Relaxed structures from a DFT study of one impact of a neutral 25 eV Ar atom on bare monoclinic HfO2(-111); on a line that passes 1.80 Å from Hf 1.2 Å below the top and 1.58 Å from O 0.4 Å below the top

They can include metastable forms, forms that only their symmetry keeps from distorting, and reference structures, such as a clean host or a free molecule. Many lattices were held, and may come from another functional. Learned potentials proposed many of the starting structures, and made any amorphous part.

A slab after an impact (48 Hf and 96 O atoms), relaxed in r2SCAN with the first 27 atoms held:
144
Lattice="11.8704 0 0 -4.9449 11.0328 0 0 0 26" pbc="T T F"
O 7.925 3.174 2
O 2.319 6.852 2
O -3.286 10.529 2
O 10.59 0.416 2.448
O 4.985 4.093 2.448
O -0.62 7.771 2.448
O 4.385 0.5 2.553
O -1.22 4.177 2.553
O 5.045 7.855 2.553
O 8.164 0.628 2.949
Hf 9.442 2.306 2.904
O 2.559 4.306 2.949
Hf 3.837 5.984 2.904
O -3.046 7.983 2.949
Hf -1.768 9.662 2.904
O 1.771 1.988 3.136
O 8.036 5.665 3.136
O 2.431 9.343 3.136
Hf 3.791 2.556 3.16
Hf -1.815 6.234 3.16
Hf 4.451 9.911 3.16
Hf 6.25 0.095 3.445
Hf 0.579 0.316 3.425
Hf 0.645 3.773 3.445
Hf 6.844 3.994 3.425
Hf 6.911 7.45 3.445
Hf 1.239 7.671 3.425
O 5.836 2.096 3.939
O 0.227 5.776 3.947
O 6.49 9.452 3.95
O -0.573 2.206 4.159
O 5.691 5.881 4.155
O 0.086 9.558 4.155
O 8.524 3.073 4.498
O 2.918 6.737 4.503
O -2.691 10.417 4.5
O 3.729 2.901 5.123
O -1.88 6.576 5.125
O 4.388 10.248 5.133
O 6.646 0.157 5.506
O 1.036 3.841 5.506
O 7.301 7.515 5.506
O 0.237 0.273 5.749
O 6.502 3.941 5.738
O 0.902 7.628 5.741
Hf 5.493 2.012 6.039
Hf -0.117 5.704 6.059
Hf 6.144 9.38 6.07
O 4.218 0.409 6.22
O -1.385 4.092 6.248
O 4.879 7.765 6.244
Hf -0.28 2.255 6.302
Hf 5.995 5.919 6.283
Hf 0.383 9.602 6.289
O 9.656 1.663 6.543
Hf 8.536 3.487 6.496
Hf 2.928 7.161 6.502
Hf -2.682 10.85 6.498
O 4.059 5.342 6.594
O -1.555 9.031 6.59
Hf 8.399 0.088 6.774
Hf 2.77 3.783 6.765
Hf -2.829 7.454 6.764
O 1.776 1.83 7.08
O 8.063 5.488 7.074
O 2.457 9.172 7.082
O 7.24 1.915 7.291
O 1.629 5.602 7.296
O -3.975 9.281 7.296
O 4.458 2.819 7.596
O -1.135 6.538 7.609
O 5.136 10.198 7.652
O 6.05 6.354 8.313
O 0.435 10.022 8.332
O -0.268 2.658 8.36
O 8.886 3.569 8.708
O 3.269 7.249 8.706
O -2.346 10.959 8.69
O 8.081 0.029 8.92
O 2.45 3.699 8.9
O -3.182 7.364 8.899
Hf 1.429 1.756 9.199
Hf 7.736 5.402 9.21
Hf 2.113 9.09 9.198
O 6.452 3.813 9.322
O 0.182 0.161 9.378
O 0.861 7.505 9.358
Hf 7.585 2.018 9.495
Hf -3.612 9.381 9.522
Hf 4.534 3.201 9.583
Hf 1.934 5.71 9.56
Hf -1.132 6.95 9.629
O 0.019 5.102 9.727
Hf 5.18 10.628 9.705
O 5.641 1.399 9.751
O 6.3 8.772 9.782
Hf 5.042 7.182 9.854
Hf -0.609 10.803 9.912
Hf -1.255 3.529 9.973
O 4.022 5.2 10.176
O -1.592 8.928 10.156
O 9.619 1.575 10.306
O 3.208 1.677 10.442
O -2.397 5.367 10.46
O 3.861 9.029 10.459
O 6.666 6.156 10.811
O 1.185 9.945 10.842
O 0.543 2.658 10.856
O 7.614 2.524 11.491
O -3.57 9.886 11.501
O 2.03 6.024 11.642
O -0.642 7.014 11.628
O 4.86 3.306 11.727
O 5.482 10.657 11.825
O 4.647 7.054 11.981
O -0.936 10.768 12.019
O -1.559 3.482 12.107
Hf 3.833 5.053 12.243
O 8.593 7.284 12.358
Hf 9.317 1.539 12.547
Hf 3.615 1.731 12.492
Hf 4.204 9.047 12.522
Hf -2.018 5.559 12.682
Hf 0.502 2.989 12.82
Hf 6.695 6.669 12.752
Hf -1.972 8.809 12.773
Hf 1.133 10.381 12.784
O 3.147 10.866 12.819
O 1.726 1.221 13.024
O 2.603 3.585 12.982
Hf -4.564 10.596 13.05
Hf 6.714 3.236 13.104
Hf 0.665 6.977 13.09
O 7.947 4.986 13.197
O 2.366 8.405 13.172
O 5.482 1.383 13.396
O 0.136 4.955 13.376
O 6.074 8.661 13.399
O 11.154 1.432 13.533
O 5.456 5.078 13.503
O -0.02 8.955 13.557
O 8.2 2.336 13.988
O -1.324 6.945 13.964
O -3.136 9.658 14.062
